How well do first-principles methods describe NaCl-type AmAs?

Lattice constant a: calculated: PBEsol 5.812 Å | measured: 5.874 Å (NaCl type); 5.876 Å (NaCl type)